Computed values

At the DFT (r2SCAN) level, Li migration by the vacancy mechanism in Ta2AlC in P63/mmc (on Al's site, paired with a vacancy of Al) (remark: this method missed its lab check) shows an activation energy of diffusion at a fixed vacancy concentration of 1.01 eV.
According to PBEsol ΔSCF on r2SCAN+rVV10 geometries, an O atom (in C7H12HfNO; bonded to H and Hf, and to Hf of the surface) of the adsorbed product of the step O-Hf(C5H5)(NMe2)2* + H2O → O-Hf(C5H5)(NMe2)(OH)* + HNMe2 (earlier: HfCp(NMe2)3 binds at O-H and loses NMe2 as HNMe2) on a-HfO2 with OH coverage of 6.7 nm⁻² (coverage = 0.84/nm2) (remark: its lab check passed, but had no case like this; one small patch, and a learned potential made the glass; the product may have lower forms) has a core-level O 1s binding energy (from the vacuum level of the adsorbate-free surface, calibrated to one measured line) of 536.36 eV and a core-level O 1s binding-energy shift (relative to the substrate's own line) of 1.85 eV.
According to r2SCAN + T-matrix and Boltzmann transport, W_Al in AlSb (defect conc. 1E20/cm3, q = +1, 2 unpaired e⁻, excl. free-carrier scattering) (remark: this method missed its lab check on dopants that give free carriers; leaves out scattering by the defect's spin or reorientation) has a lattice thermal conductivity at 300 K (with only the defect's mass change) of 26.2 W/(m K).
According to HSE06 on r2SCAN geometries, an O atom (bonded to 2 In and 2 Zn at 1.95 to 2.26 Å) in amorphous In-Zn oxide (In:Zn = 2:1) (defect-free, quenched sample 3) (remark: such values missed their lab check; a learned potential made the glass; the sign means little, as η is near 1) has a quadrupole coupling C_Q of ¹⁷O of 2.93 MHz.
According to rev-vdW-DF2, the surface reaction SiH3CH3* → SiH2CH3* + H* on the silicon-terminated (111) face of C54-phase TiSi2 at an initial C6H6 coverage of 1.7 per nm² (in-plane cell area 1.82 nm²) (remark: this method missed its lab check on clean surfaces' barriers; it binds differently on the clean surface; the clean surface's cell may differ in width; the clean surface's value is doubtful) has an energy of the transition state less that on the clean surface, both relative to the gas of -0.01 eV.
At the PBEsol (partly with r2SCAN force constants) + T-matrix and Boltzmann transport level, Fe_Zn in GaInZnO4 in R3m, rhombohedral (ordered structure, charge state +1, 5 unpaired electrons, phonon-carrier scattering neglected, defect concentration 1×10²⁰ cm⁻³, T = 300 K, RTA) (remark: the same calculation in r2SCAN missed its lab check on dopants that give free carriers; the defect's scattering is probably a little low; leaves out scattering by the defect's spin or reorientation; the real, disordered material conducts heat much less well) shows a phonon mean free path (below which 50% of the heat is carried) of 170 nm.
At the LAK on r2SCAN geometries level, an O atom (bonded to 1 In, 1 Ga and 1 Zn; 2.97 Å from the defect) at interstitial H (charge +1; as a hydroxyl; nearest metals Zn at 2.3 Å, In at 2.4 Å, Ga at 2.6 Å, In at 2.6 Å and Ga at 2.8 Å) in amorphous mixed oxide of indium, gallium and zinc in the atomic proportions 1:2:1 (remark: such values missed their lab check; a learned potential made the glass) shows a quadrupole coupling C_Q of ¹⁷O of 4.28 MHz.
At the r2SCAN+rVV10 level, the etch step CF4(g) → CF3 (on 3 Ni) + F (on 2 Ni) (CF4 breaking its C-F bond) on clean Ni(100) (surface area of 0.96 nm² per cell) shows a zero-point correction to the activation barrier (from the adsorbed state) of -0.09 eV, a zero-point correction to the transition-state energy (relative to the separated reactants) of -0.08 eV, a zero-point correction to the adsorption energy before reaction of 0.01 eV and a zero-point correction to the reaction energy (from the separated reactants to the product) of -0.08 eV.